Compound  Space group  Case  Method  Remark  Result
Cr(CO)6 on am-Al2O3 with a surface OH concentration of 7.2×10¹⁴ cm⁻²  -  non-dissociative adsorption, θ = 0.90 nm⁻²  r²SCAN+rVV10  one small patch, and a learned potential made the glass; the surface is metastable, as it has a lower form; a bond of the surface opens  shortest O-H···O hydrogen bond length, from surface H to acceptor O 2.02 Å; maximum change in Cr–C bond length upon adsorption -0.022 Å
gas-phase dissociative ionization e⁻ + Mo(PhEt)(CO)3 → Mo(CO)3 + PhEt⁺ + 2 e⁻  -  PhEt: ethylbenzene  PBE0-D3(BJ)//ωB97X-D3(BJ)  not checked against measurements  minimum energy thermochemically required for the reaction at 0 K 11.19 eV
amorphous mixed oxide of indium, gallium and zinc in the atomic proportions 2:2:1  -  Ga atom (bonded to 4 O at 1.82 to 1.89 Å), defect-free quenched configuration #6  r²SCAN with semicore states  such values missed their lab check; a learned potential made the glass  ⁷¹Ga NMR quadrupolar coupling parameter C_Q 14.0 MHz
silicon oxycarbide (amorphous, 9 at% C, 0 at% H, model formula Si42C10O64)  -  one HCl molecule, bottleneck of one cell, ring = 10 Si + 1 C + 9 O, d(bottleneck center–nearest atom) = 2.32 Å in the unperturbed host, guest–host d_min = 1.65 Å for H···O  r²SCAN+rVV10  not checked against measurements; the glass is a bond-switching model; for the intact gas, which may also react with the glass; the top is approximate, as no saddle converged  permeation barrier (highest point on the lowest-barrier path through the glass, relative to the free gas) 0.63 eV; migration barrier from the lowest-energy site to the highest saddle point on the most favorable path through the glass 1.12 eV; zero-point vibrational energy correction to the permeation barrier height 0.09 eV
EtI adsorbed on amorphous SiO2 with 4.1 F per nm²  -  non-dissociative adsorption, θ = 0.69 nm⁻²  rev-vdW-DF2//r²SCAN+rVV10  not checked against measurements; one small patch, and a learned potential made the glass; the surface is metastable, as it has a lower form  energy of adsorption, negative when adsorption is favorable -0.43 eV
stepped Si(001)-(2×1) with rebonded SB steps, H-terminated except at the reaction site  -  reaction BH3(g) → BH2* + H* (dissociative adsorption) at two neighbouring rebonded atoms at a step's foot (bare Si and bare Si), cell cross-section 4.73 nm² parallel to the surface  r²SCAN+rVV10  -  change in the product's energy relative to the separated reactants on including ZPE 0.08 eV
gaseous FeOF2  -  name: difluorooxoiron  ωB97X-D3(BJ)  -  distance between Fe and O 1.576 Å; distance from central Fe to ligand F 1.733 Å; F–Fe–F angle 145 degrees; F–Fe–O angle 108 degrees
dissociation of adsorbed Al(N(CH3)2)F2 into adsorbed AlF2 and adsorbed N(CH3)2 on Al/Ni-terminated NiAl(110)  -  -  harmonic transition-state theory on optB88-vdW//rev-vdW-DF2  the same calculation in rev-vdW-DF2 missed its lab check on barriers  log10(k_1/s⁻¹), forward step, T = 200 °C 3.4; log10(k_1/s⁻¹), forward step, T = 300 °C 5.2; log10(k_1/s⁻¹), forward step, T = 400 °C 6.5; log10(k_rev/s⁻¹) at 300 °C, per site at unit coverages 11.8; log10 of the reaction probability per gas-surface collision at 300 °C 0.0
AbA-BcB-CbC-stacked 3-layer MoS2  -  stacking listed bottom to top, anions in uppercase  LDA  not checked against measurements  computed electronic band gap 0.95 eV
copper dialuminide  #140  substitutional-interstitial Ti-C pair (Ti on the Al site), θ phase structure, 96-site supercell, 4.03 Å apart, sharing no host neighbours, C beside 4 Al  r2SCAN  not checked against measurements; the interaction reaches far, so further shells and periodic images may matter  binding energy (positive for attraction) -0.281 eV
Ti(NMe2)4 adsorbed on β-Si3N4(0001) with 6.0 OH and 6.0 NH per nm²  -  non-dissociative adsorption, θ = 0.67 nm⁻²  ωB97M-V//r²SCAN+rVV10  not checked against measurements; the surface is metastable, as it has a lower form; at best metastable, as a reacted form is lower in r2SCAN+rVV10  energy of adsorption, negative when adsorption is favorable -0.95 eV
gas-phase dissociation YCl2(OMe) → YCl(OMe) + Cl  -  -  B2GP-PLYP-D3(BJ)//ωB97X-D3(BJ)  not checked against measurements  bond dissociation energy (BDE) at 0 K 5.24 eV